DFT-LDA gives K₂TcCl₆ (space group Fm3̄m, no. 225) a TD-DFT optical penetration depth δp at λ = 30.4 nm of 52.0 nm, a TD-DFT optical penetration depth δp at λ = 58.4 nm of 9.6 nm, a reflectance at a wavelength of 30.4 nm from time-dependent density functional theory of 0.47 %, a reflectance at a wavelength of 58.4 nm from time-dependent density functional theory of 8.0 % and an optical penetration depth at 30.4 nm divided by that at 58.4 nm of 5.4.

r2SCAN meta-GGA predicts that Sr2ZnP2 (space group Pmmn) has an ε_elec from r2SCAN of 8.23.